Simulation summary

amorphous In-Zn-O with In:Zn = 2:1, In atom (bonded to 5 O; 3.90 Å from the defect) at interstitial H (charge +1; as a hydroxyl; nearest metals In at 2.6 Å, In at 2.6 Å, In at 2.7 Å, Zn at 2.8 Å and Zn at 2.9 Å) | HSE06 on r2SCAN geometries (remark: such values missed their lab check, which had only other elements; a learned potential made the glass; the sign means little, as η is near 1) | indium-115 quadrupolar coupling C_Q: 174 MHz
CaF<sub>2</sub>(111) surface, reaction Ca* + 2 F* + H(Me2amd)(g) → Ca vacancy + CaF(Me2amd)(g) + HF(g) (Me2amd = N,N'-dimethylacetamidinate) at a top Ca atom (originally bonded to 7 F), 1.52 nm² slab cell | ωB97M-V//r2SCAN+rVV10 (remark: r2SCAN+rVV10 missed its lab check on which materials etch) | overall reaction energy, normalized per atom removed: 6.87 eV
anatase-phase TiO<sub>2</sub> with 1 B substituted for Ti and 1 H inserted interstitially in a cell of 16 formula units, stress-free P1 structure, lowest-energy arrangement identified | r2SCAN+rVV10 (remark: not checked against measurements) | shortest lattice parameter: 3.768 angstrom | median of the lattice constants a, b and c: 3.780 angstrom | length of the longest cell axis: 9.515 angstrom | cell volume per formula unit: 33.88 Å³ | greatest distance of any atom from its ideal site: 1.13 angstrom
the aqueous cleavage of the Si-C bond of Si(OH)2F-CH3 (a cluster model of a low-k organosilicate) by two HF, 3 further explicit waters, etchant at 1 mol/L, its parts already together, associative path | ωB97M-V/SMD//B3LYP-D4 (remark: this method missed its lab check) | electronic energy change from the isolated reactants to the product complex: -140.2 kJ/mol
neutral complex [Fe(C<sub>2</sub>H<sub>4</sub>NO<sub>2</sub>)<sub>3</sub>] in water, distorted octahedral, sextet, ligand bound by 3 amine N and 3 carboxyl O; ligand, in any protonation state: glycinate | B3LYP-D4/C-PCM with no outer waters | shortest distance from Fe to a coordinated carboxyl O atom: 1.993 angstrom | largest distance from Fe to a coordinated carboxyl O atom: 2.015 angstrom | shortest bond length from Fe to the ligand's amine N: 2.157 angstrom | longest Fe–N(amine) bond length: 2.175 angstrom
rutile tin(IV) oxide, (In<sub>Sn</sub> + In<sub>Sn</sub>) complex, charge +1, spin 3/2, about C1 symmetry, nucleus: In with 6 O at 2.06 to 2.29 Å, part of the defect, 2.22 Å from the atom with the most spin | PBEsol on HSE06 geometries (remark: a lower, rearranged state exists; a state with opposed spins is lower; the ground state is unsure; not a gapped ground state in this method) | ¹¹⁵In nuclear quadrupole coupling constant: 140 MHz | Voronoi spin population of the atom: -0.008 electrons
outward diffusion of O at the Ru(10-11) surface, the most weakly bound atom of an adsorbed layer of 15.1 O atoms/nm² (10 per cell), with the others left on the surface, from its most stable site 2.15 to 4.3 Å deep to that up to 2.15 Å deep | r2SCAN+rVV10 on rescaled rev-vdW-DF2 geometries (remark: not checked against measurements) | effective barrier for the overall process, ZPE not included: 1.00 eV
beta-trisilicon tetranitride, Pd<sub>Si</sub>, charge 0, spin 1, about C1 symmetry, nucleus: N with 2 Si at 1.71 to 1.72 Å and 1 Pd at 1.88 Å, 1.88 Å from the atom with the most spin | HSE06 (remark: the ground state is unsure) | isotropic ¹⁴N hfcc: 8.15 MHz | nitrogen-14 anisotropic hyperfine parameter (A∥ − a)/2: 6.44 MHz | e²Qq/h (¹⁴N): 2.51 MHz | asymmetry parameter of the electric-field-gradient (EFG) tensor: 0.46 | Voronoi spin population of the atom: 0.312 electrons | site-projected net spin of s character (PAW sphere): 0.009 electrons
zinc-blende ZnTe, C<sub>Te</sub>, charge -2, defect conc. 1E20 cm-3, w/o free-carrier scattering | HSE06 (partly with r2SCAN force constants) + T-matrix and Boltzmann transport (remark: the same calculation in r2SCAN missed its lab check on dopants that give free carriers; the defect's scattering is probably a little low) | mean phonon relaxation rate due to defect scattering at 0.5 THz: 0.17 ns⁻¹ | mean phonon relaxation rate due to defect scattering at 1 THz: 2.7 ns⁻¹ | mean phonon relaxation rate due to defect scattering at 1.5 THz: 30 ns⁻¹ | mean phonon relaxation rate due to defect scattering at 2 THz: 100 ns⁻¹
a-InGaZnO<sub>4</sub> (cooling rate 3 K/ps), O atom (bonded to 1 In and 3 Zn; 3.62 Å from the defect) at an O vacancy holding two H (charge 0; as two H on metals; the missing O was bonded to 2 In and 2 Zn; nearest metals In at 2.0 Å, Zn at 2.0 Å, Zn at 2.2 Å, In at 2.7 Å and Ga at 3.3 Å) | LAK on r2SCAN geometries (remark: such values missed their lab check; a learned potential made the glass) | ¹⁷O quadrupole coupling C_Q (eQV_zz/h): 1.12 MHz
moly disilicide (MoSi<sub>2</sub>) (I4/mmm, #139), vacancy-assisted potassium migration, at a Si lattice site with a paired Si vacancy, rich limits bounded by the pure elements or by spontaneously forming vacancies, no competing compounds included | RPBE on r2SCAN geometries (remark: the same calculation in r2SCAN missed its lab check; may not be converged with the cell's size; diffusion in real samples may be far faster) | activation energy of diffusion with equilibrium vacancies, Mo-rich: 1.73 eV | activation energy of diffusion with equilibrium vacancies, Si-rich: 2.42 eV
near-interface O vacancy with added NH, for a-HfO<sub>2</sub> on a-InGa<sub>3</sub>Zn<sub>2</sub>O<sub>8</sub>, 0.2 angstroms inside the HfO<sub>2</sub> (amorphous) from interface 1 | HSE06 (remark: one site in one model; the passivant doesn't stay bonded at the defect; includes a wider rearrangement of the stack; this method missed its lab check) | Fermi level above the amorphous InGa<sub>3</sub>Zn<sub>2</sub>O<sub>8</sub> VBM at which charge states +6 and +5 have equal formation energy: 1.52 eV